Bi2STeI2 in Pm, atomically thin sheet, layer count 3 / r²SCAN+D3(BJ) / computed minimum direct energy gap: 1.289 eV